{"formula": "Mo3WN4", "sg": "P-3m1", "case": "Bi on the Mo site (site 1 of 2), 8.33% Bi-doped", "xc": "DFT-PBEsol", "density of states within about 0.4 eV of the Fermi level [states/eV per atom]": 0.412}
{"formula": "InBP2 (11-20)", "sg": "P3m1", "case": "7.2 Å thick", "xc": "DFT (r2SCAN)", "mean distance to the nearest neighbour [Å]": 2.089, "distance between the film's outermost nuclei [Å]": 6.343, "shortest distance between two atoms [Å]": 1.901}
{"formula": "TlCu2Se2 (100)", "sg": "I4/mmm", "case": "3.8 Å thick", "xc": "DFT-PBEsol", "density of states within about 0.2 eV of the Fermi level [states/eV per atom]": 0.317}
{"formula": "GeSiO4", "sg": "Pmn2_1", "case": "neutral missing Ge atom, calculated in a cell of 48 atoms", "xc": "optB88-vdW", "remark": "doubtful: the moment doesn't fit the electron count, so bands are partly filled on this k-mesh", "net spin moment of the cell [μB]": 2.828, "largest spin moment on one atom [μB]": 0.416}
{"formula": "MnBa2O3", "sg": "C2/c", "xc": "DFT-PBE", "remark": "not the ground state", "formation energy [eV per atom]": -2.19}
{"formula": "CaFe2PAs", "sg": "I4mm", "case": "(100) surface, 3.9 Å film", "xc": "DFT-PBEsol", "calculated band gap [eV]": 0.00}
{"formula": "NbZrN2", "sg": "P-6m2", "xc": "DFT (r2SCAN)", "volume [Å³ per atom]": 11.3}
{"formula": "InTlSe2 (101)", "sg": "I4/mcm", "case": "5.1 Å thick", "xc": "DFT (LDA)", "electron affinity [eV]": 3.90}
{"formula": "ilmenite SnMgO3 (11-20)", "case": "5.3 Å thick", "xc": "DFT-PBEsol", "electron affinity [eV]": 4.80}
{"formula": "AlInSe2", "case": "two-dimensional structure", "xc": "PBEsol+D3(BJ)", "ionization potential [eV]": 5.30}
{"formula": "TaYO4", "sg": "P2_1", "xc": "DFT-PBEsol", "shortest distance between two atoms [Å]": 1.969}
{"formula": "FeI2", "case": "Ga on the Fe site in a sheet, in-plane strain εxx = εyy = +0.5%, 8.33% Ga", "xc": "DFT-PBE", "remark": "not the ground state", "density of states within about 0.4 eV of the Fermi level [states/eV per atom]": 0.866, "spin polarisation near the Fermi level [%]": -90.04, "net spin moment of the cell [μB]": 43, "largest spin moment on one atom [μB]": 3.380}
{"formula": "CuCaP (11-20)", "sg": "P6_3/mmc", "case": "4.0 Å thick", "xc": "SevenNet-l3i5 (machine-learned potential)", "surface energy [J/m²]": 0.96}
{"formula": "Sr3As4 (010)", "sg": "Fdd2", "case": "4.4 Å thick", "xc": "DFT (r2SCAN)", "electron affinity [eV]": 2.17}
{"formula": "Pb3C2Ge (11-20)", "sg": "P3m1", "case": "4.0 Å thick", "xc": "DFT-PBE", "ionization potential [eV]": 4.63}
{"formula": "tetragonal InTe", "sg": "I4/mcm", "case": "Pb on the In site (4-fold site), 1 out of 16", "xc": "DFT (LDA)", "remark": "doubtful: it includes the strain energy of another functional's geometry", "substitution energy [eV]": 0.67}
{"formula": "InGaN2", "sg": "Pmc21", "case": "(010) surface, 5.9 Å film", "xc": "HSE06@PBE", "ionization potential [eV]": 5.99}
{"formula": "Hf4ZrS10", "sg": "C2/m", "case": "sheet, 2 layers", "xc": "DFT (LDA)", "electron affinity [eV]": 5.46}
{"formula": "AuBe5-type Ni5Zr", "sg": "F-43m", "case": "Au on the Ni site (16-fold site), 1 out of 20", "xc": "DFT-PBEsol", "lattice constant a [Å]": 6.641, "mean distance from the doped site to its 16 nearest neighbours [Å]": 2.814, "change in volume per atom [%]": 1.605}
{"formula": "HfTiSe4", "sg": "P-3m1", "case": "Bi on the Hf site, 1 out of 4", "xc": "rev-vdW-DF2", "substitution energy [eV]": 4.41}
{"formula": "CoIrSi2", "sg": "P2_1", "xc": "DFT-PBEsol", "bulk modulus [GPa]": 260}
{"formula": "In5P3As2", "sg": "I-4m2", "xc": "SevenNet-0 (machine-learned potential)", "elastic constant C44 [GPa]": 26.81, "Poisson's ratio (Hill average)": 0.298, "Vickers hardness (empirical estimate) [GPa]": 3.706, "longitudinal speed of sound in a polycrystal [km/s]": 4.157, "transverse speed of sound in a polycrystal [km/s]": 2.230, "elastic Debye temperature [K]": 245.7}
{"formula": "rhombohedral Sb", "sg": "R-3m", "case": "(0001) surface, 14.7 Å film", "xc": "WC", "remark": "doubtful: it includes the strain energy of another functional's geometry", "surface energy [J/m²]": 0.28}
{"formula": "TlGaSe2", "sg": "I4/mcm", "case": "(100) surface, 11.7 Å film", "xc": "DFT-PBE", "electron affinity [eV]": 4.87}